{"compound": "3-layer stack of BN in Ab Bc Cb stacking", "system": "registry given bottom first, anions in caps", "method": "DFT-LDA", "remark": "not checked against measurements", "distance between neighboring atomic planes at the interface of layers 1 and 2 from the bottom [Å]": 3.229, "distance between neighboring atomic planes at the interface of layers 2 and 3 from the bottom [Å]": 3.254}
{"compound": "4-layer MoSe2 with AbA BcB CaC AcA stacking", "system": "registry given bottom first, anions in caps", "method": "optB86b-vdW", "remark": "not checked against measurements", "distance between neighboring atomic planes at the interface of layers 1 and 2 from the bottom [Å]": 3.166, "distance between neighboring atomic planes at the interface of layers 2 and 3 from the bottom [Å]": 3.168, "distance between neighboring atomic planes at the interface of layers 3 and 4 from the bottom [Å]": 3.173}
{"compound": "5-layer WS2 with AbA BaB AbA BaB AbA stacking", "system": "registry given bottom first, anions in caps", "method": "DFT-LDA", "remark": "not checked against measurements", "distance between neighboring atomic planes at the interface of layers 1 and 2 from the bottom [Å]": 2.948, "distance between neighboring atomic planes at the interface of layers 2 and 3 from the bottom [Å]": 2.954, "distance between neighboring atomic planes at the interface of layers 3 and 4 from the bottom [Å]": 2.954, "distance between neighboring atomic planes at the interface of layers 4 and 5 from the bottom [Å]": 2.948}
{"compound": "vertical heterostructure of MoSe2, WSe2 and MoSe2 monolayers stacked AbA CaC AbA from the bottom up", "system": "site letters run upward, cations lowercase and anions uppercase, layers constrained to equal in-plane lattice constants", "method": "rev-vdW-DF2", "remark": "not checked against measurements", "distance between neighboring atomic planes at the interface of layers 1 and 2 from the bottom [Å]": 3.168, "distance between neighboring atomic planes at the interface of layers 2 and 3 from the bottom [Å]": 3.168}
{"compound": "5-layer stack of WSe2 in AbA CaC AbA BcB CaC stacking", "system": "registry given bottom first, anions in caps", "method": "optB86b-vdW", "remark": "not checked against measurements", "distance between neighboring atomic planes at the interface of layers 1 and 2 from the bottom [Å]": 3.199, "distance between neighboring atomic planes at the interface of layers 2 and 3 from the bottom [Å]": 3.198, "distance between neighboring atomic planes at the interface of layers 3 and 4 from the bottom [Å]": 3.197, "distance between neighboring atomic planes at the interface of layers 4 and 5 from the bottom [Å]": 3.198}
{"compound": "a stack of MoS2, WS2 and WS2 (bottom to top) in AbA CaC AbA stacking", "system": "sites lettered from the bottom, anions in capitals, strained to a common lattice", "method": "DFT-LDA", "remark": "not checked against measurements", "distance between neighboring atomic planes at the interface of layers 1 and 2 from the bottom [Å]": 2.912, "distance between neighboring atomic planes at the interface of layers 2 and 3 from the bottom [Å]": 2.941}
{"compound": "8-layer stack of H-MoTe2 in AbA BcB CaC AbA BcB CaC AbA BcB stacking", "system": "registry given bottom first, anions in caps", "method": "optB86b-vdW", "remark": "not checked against measurements", "distance between neighboring atomic planes at the interface of layers 1 and 2 from the bottom [Å]": 3.449, "distance between neighboring atomic planes at the interface of layers 2 and 3 from the bottom [Å]": 3.454, "distance between neighboring atomic planes at the interface of layers 3 and 4 from the bottom [Å]": 3.457, "distance between neighboring atomic planes at the interface of layers 4 and 5 from the bottom [Å]": 3.457, "distance between neighboring atomic planes at the interface of layers 5 and 6 from the bottom [Å]": 3.456, "distance between neighboring atomic planes at the interface of layers 6 and 7 from the bottom [Å]": 3.454}
{"compound": "a 3-layer stack of MoSi2N4 in AbBcBbA BaAcAaB AbBcBbA stacking", "system": "sites lettered from the bottom, anions in capitals", "method": "r²SCAN+rVV10", "distance between neighboring atomic planes at the interface of layers 1 and 2 from the bottom [Å]": 2.897, "distance between neighboring atomic planes at the interface of layers 2 and 3 from the bottom [Å]": 2.897}
{"compound": "stack of α-In2Se3 (fourfold side up), α-In2Se3 (fourfold side down) and α-In2Se3 (fourfold side down) (bottom to top) in AcBbA CbBaC AbBcA stacking", "system": "registry given bottom first, anions in caps", "method": "rev-vdW-DF2", "remark": "not checked against measurements; rough, as the gap is nearly or fully closed", "distance between neighboring atomic planes at the interface of layers 1 and 2 from the bottom [Å]": 2.950, "distance between neighboring atomic planes at the interface of layers 2 and 3 from the bottom [Å]": 2.967}
{"compound": "5-layer stack of MoS2 in AbA BaB AcA CaC AcA stacking", "system": "registry given bottom first, anions in caps", "method": "optB86b-vdW", "remark": "not checked against measurements", "distance between neighboring atomic planes at the interface of layers 1 and 2 from the bottom [Å]": 3.058, "distance between neighboring atomic planes at the interface of layers 2 and 3 from the bottom [Å]": 3.047, "distance between neighboring atomic planes at the interface of layers 3 and 4 from the bottom [Å]": 3.058, "distance between neighboring atomic planes at the interface of layers 4 and 5 from the bottom [Å]": 3.058}
{"compound": "6-layer stack of InSe in AbbA BccB CaaC AbbA BccB CaaC stacking", "system": "registry given bottom first, anions in caps", "method": "r²SCAN+rVV10", "distance between neighboring atomic planes at the interface of layers 1 and 2 from the bottom [Å]": 3.121, "distance between neighboring atomic planes at the interface of layers 2 and 3 from the bottom [Å]": 3.117, "distance between neighboring atomic planes at the interface of layers 3 and 4 from the bottom [Å]": 3.117, "distance between neighboring atomic planes at the interface of layers 4 and 5 from the bottom [Å]": 3.118, "distance between neighboring atomic planes at the interface of layers 5 and 6 from the bottom [Å]": 3.121}
{"compound": "5-layer stack of GaSe in AbbA BccB CaaC AbbA BccB stacking", "system": "registry given bottom first, anions in caps", "method": "DFT-LDA", "remark": "not checked against measurements", "distance between neighboring atomic planes at the interface of layers 1 and 2 from the bottom [Å]": 3.096, "distance between neighboring atomic planes at the interface of layers 2 and 3 from the bottom [Å]": 3.095, "distance between neighboring atomic planes at the interface of layers 3 and 4 from the bottom [Å]": 3.096, "distance between neighboring atomic planes at the interface of layers 4 and 5 from the bottom [Å]": 3.096}